Computed values

r2SCAN+rVV10 run on freestanding AlN thin film with (110) surfaces and 3 cation layers derived from the Fm-3m rocksalt structure, bare surfaces (remark: this method missed its lab check) finished: cation layer 1–2 spacing change vs. bulk (layer 1 at surface, avg. of both sides) = -5.9 %